Computed values

## low-cristobalite SiO2(101) (single-silanol coverage: 4.9 nm⁻²), band of the skeletal bend at CH bonded to two C and Hf (the lower in wavenumber of 2 such; 2 modes per cell) at the reacting site after the step O-Hf(C5H5)(NMe2)2* → O-HfH(C5H5)(NMe2)* + MeN=CH2 (earlier: HfCp(NMe2)3 binds at O-H and loses NMe2 as HNMe2), 1.6 nm² surface cell
DFT-PBEsol results
remark: such values missed their lab check in r2SCAN+rVV10; the product may have lower forms
intensity-weighted mean harmonic frequency: 614 cm^-1

## clean Si(111)-2×2 with adatoms, band of the rock of SiH3 bonded to Si (2 modes per cell) at the reacting site after the step Si2H6(g) → Si2H5* + H* (at an adatom and the nearest rest atom (bare Si and bare Si)), 1.5 nm² surface cell
r2SCAN+rVV10 results
remark: the product may have lower forms
intensity-weighted mean harmonic frequency: 503 cm^-1
harmonic wavenumber after deuteration (H → D): 413 cm^-1